DFT results

When HfSn<sub>3</sub>SSe<sub>7</sub> (P3m1, trigonal) (+2.4% (0001) biaxial strain) is calculated with rVV10, the elastic strain energy is 9.793 meV/atom and the avg. in-plane stress (+ = tension) is 2.381 GPa.